Simulation summary

| Formula | Symmetry | System | Method | Remark | WF [eV] |
|---|---|---|---|---|---|
| YAuCuSi2 | - | slab model of the (100) surface, thickness ~10 Å, Ag replacing the outermost Au atoms | DFT-HSE06 | - | 4.2 |
| (1 0 0) Zr2Ge surface | P4/nmm | 9.8 Å thick layer | DFT-PBEsol | - | 3.7 |
| (0 1 0) ZrTiNbN3 surface | C2/c | 9.3 Å thick layer | DFT-HSE06 | - | 2.8 |
| (0 0 1) PdAg2 surface | I4/mmm | 17.8 Å thick layer | SCAN+rVV10 | doubtful | 4.5 |
| (1 0 0) MgZrRh surface | P4/nmm | 13.0 Å thick layer | DFT-r2SCAN | - | 3.9 |
| diindium selenide | - | slab model of the (001) surface, ~9 Å thick | DFT-r2SCAN | - | 3.9 |
| (0 0 1) Ti5MoMn6 surface | Immm | 6.2 Å thick layer | DFT-r2SCAN | doubtful | 4.5 |
| ScIrCoGa | F-43m | (110) surface, 8.6 Å film | DFT-r2SCAN | doubtful: the cells may be in different spin or electronic states, so their differences needn't come from the stated change | 4.2 |
| TiMoSe4 | C2/m | isolated sheet, number of layers: 2 | MS1 | - | 5.7 |
| (11-20) Ru2RhCoAl4 surface | R3m | 8.3 Å thick layer | DFT-r2SCAN | - | 4.8 |
| HfZrTiS6 | - | Cl substituting for S (next to 2 Hf and 1 Zr) in a sheet, 8.33% Cl | r2SCAN+rVV10 | doubtful | 5.4 |
| (0001) heazlewoodite-type nickel subselenide surface | - | 4.7 Å thick layer | DFT-r2SCAN | - | 5.3 |
| Zr2GaN | R3m | (11-20) surface, 4.8 Å film | DFT (LDA) | - | 3.6 |
| HfGe2 | P6222 | (0001) surface, 11.6 Å film | DFT-HSE06 | - | 3.8 |
| BiSb3S3Te3 | - | Mg substituting for Bi in a sheet, 1 in 4 | DFT (LDA) | doubtful | 5.5 |
| Pd8Te | - | slab model of the (110) surface, ~12 Å thick | DFT-PBEsol | - | 5.1 |
| RhPt5 | Cmmm | (100) surface, 5.8 Å film | DFT-PBEsol | - | 5.7 |
| (1 1 0) Ta2MoPd surface | P4/mmm | 11.4 Å thick layer | DFT-r2SCAN | - | 4.6 |
| (1 1 0) ordered Hf0.25Zr0.25Ti0.5N surface | P4mm | 6.6 Å thick layer | DFT-HSE06 | - | 2.2 |
| (1 0 0) Ba2Sr2Ca3 surface | P-1 | 7.7 Å thick layer | DFT-r2SCAN | - | 2.5 |
| (11-20) TiMoC surface | R3m | 6.0 Å thick layer | MS-PBEl | - | 3.2 |
| (0 1 0) UCoGe surface | Pnma | 8.7 Å thick layer | rVV10 | - | 4.0 |
| (1 0 0) Ba8Au2P surface | C2/m | 13.2 Å thick layer | DFT-r2SCAN | - | 2.4 |
| CuZnBi | - | Sn incorporated on the Bi sublattice in a sheet, 1/8 substitution | DFT-r2SCAN | doubtful | 4.0 |